At the PBEsol level, HgMg₂S₂Se (No. 156) shows a directionally averaged hole effective mass (harmonic mean) of 0.246 m0, a Hill shear modulus of 15.83 GPa, a Hill Young's modulus EH of 43.28 GPa, a second-order elastic constant C11 of 81.92 GPa and a second-order elastic constant C12 of 43.94 GPa.

According to r2SCAN, LaLuAl₂O₆ (No. 123) (remark: doubtful) has a directionally averaged hole effective mass (harmonic mean) of 0.871 m0.

At the rev-vdW-DF2 level, sulfur hexafluoride (No. 229) (at 6 GPa) (remark: doubtful) shows a directionally averaged hole effective mass (harmonic mean) of 4.675 m0.

According to PBEsol+D3(BJ), InGaTe2 (P3m1) (remark: doubtful: the gap is so narrow that the bands may be inverted) has a directionally averaged hole effective mass (harmonic mean) of 0.117 m0.

At the GAM level, H₂AlCl₅ (No. 1) (remark: doubtful) shows a directionally averaged hole effective mass (harmonic mean) of 6.312 m0.

At the rVV10 level, C₄H₂₀B₄Cl₂N₂O₆ (No. 2) (+0.8% uniaxial deformation along [010]) (remark: doubtful) shows a directionally averaged hole effective mass (harmonic mean) of 6.582 m0.

According to rVV10, C12H36Cl12O6S6Tc3 (P-1) (remark: doubtful) has a directionally averaged hole effective mass (harmonic mean) of 6.816 m0.

According to rVV10, NdOI (P4/nmm) (remark: doubtful) has a directionally averaged hole effective mass (harmonic mean) of 6.288 m0.

At the HSE06+D3(BJ) level, SnO (Pmn21) (+4.5% shear strain between [100] and [001]) (remark: doubtful) shows a directionally averaged hole effective mass (harmonic mean) of 0.664 m0.

According to optPBE-vdW, RbBiSTe (No. 160) (remark: doubtful) has a directionally averaged hole effective mass (harmonic mean) of 0.375 m0.

At the GLLB-SC level, C₄H₅N₃O₂ (No. 1) (at 6 GPa) shows a directionally averaged hole effective mass (harmonic mean) of 1.610 m0.

According to PBEsol+D3, C7H5Br2NO2 (P-1) (at 2 GPa) has a directionally averaged hole effective mass (harmonic mean) of 2.543 m0.

At the rVV10 level, carbon dioxide (No. 60) (at 2 GPa) (remark: doubtful) shows a directionally averaged hole effective mass (harmonic mean) of 2.423 m0.

According to vdW-DF-cx, zirconium molybdate (No. 12) (uniaxial ε_[001] = +1.6%, ε⊥ = 0) has a directionally averaged hole effective mass (harmonic mean) of 2.241 m0.

According to PBEsol, Mg₂CdZnTe₄ (No. 121) has a directionally averaged hole effective mass (harmonic mean) of 0.310 m0 and an energy relative to the P4̄m2 ordering of -4.261 meV atom⁻¹.

According to vdW-DF-cx, CuAsO₄ (No. 12) (remark: doubtful: it relaxed to a cell whose proportions differ from the given one's by over 8%) has a directionally averaged hole effective mass (harmonic mean) of 6.628 m0.

According to PBEsol, Mg₂InSbO₆ (No. 146) (remark: doubtful) has a directionally averaged hole effective mass (harmonic mean) of 2.932 m0.

At the PBEsol level, Rb₂NaNF₆ (No. 225) (remark: doubtful) shows a directionally averaged hole effective mass (harmonic mean) of 6.162 m0.

At the SCAN level, BaSiO3 (R-3m) (+1.5% biaxial strain in the (0001) plane) shows a directionally averaged hole effective mass (harmonic mean) of 1.851 m0.

At the r2SCAN+D4 level, C₁₆H₂Br₂F₁₀N₄ (No. 2) (at 6 GPa) shows a directionally averaged hole effective mass (harmonic mean) of 2.056 m0.

According to mBJ, LiVSe₂ (No. 160) (+1.5% isotropic strain within the (0001) plane) has a directionally averaged hole effective mass (harmonic mean) of 1.393 m0.

At the GFN1-xTB (tight binding) level, B₄P₃As (No. 156) shows a directionally averaged hole effective mass (harmonic mean) of 0.283 m0, a Hill shear modulus of 136.2 GPa, a Hill Young's modulus EH of 318.6 GPa, a second-order elastic constant C11 of 358.9 GPa and a second-order elastic constant C12 of 74.51 GPa.

At the PBEsol+D3 level, C₂₃H₁₁F₅Se₂S₂ (No. 2) shows a directionally averaged hole effective mass (harmonic mean) of 5.001 m0.

According to r2SCAN+D3(BJ), carbon ditelluride (No. 205) (remark: doubtful: two programs disagree under rev-vdW-DF2) has a directionally averaged hole effective mass (harmonic mean) of 0.708 m0.

According to r2SCAN, Cs₂Rb₂Au₂PAs (No. 6) (constrained to the Cs₂Rb₂Ag₂PAs lattice) has a directionally averaged hole effective mass (harmonic mean) of 1.454 m0.

At the r2SCAN+D3(BJ) level, n-decane (C₁₀H₂₂) (at 2 GPa) (remark: doubtful) shows a directionally averaged hole effective mass (harmonic mean) of 1.949 m0.

According to LDA, NaLiPb₂Cl₆ (No. 146) has a directionally averaged hole effective mass (harmonic mean) of 2.116 m0.

According to rev-vdW-DF2, Sn₂HfPbO₆ (No. 146) has a directionally averaged hole effective mass (harmonic mean) of 0.557 m0.

According to PBEsol, NaLaZr₂O₆ (No. 146) (remark: doubtful) has a directionally averaged hole effective mass (harmonic mean) of 3.497 m0 and a second-order elastic constant C44 of 66.10 GPa.

According to r2SCAN+rVV10, C₆H₁₄N₈NiO₂ (No. 14) (at 2 GPa) (remark: doubtful) has a directionally averaged hole effective mass (harmonic mean) of 4.042 m0.

At the r2SCAN level, La₆SbPO₆ (No. 8) (remark: doubtful) shows a directionally averaged hole effective mass (harmonic mean) of 0.397 m0.

At the BEEF-vdW level, Sc₂H₂ClBr₃ (No. 156) shows a directionally averaged hole effective mass (harmonic mean) of 1.639 m0.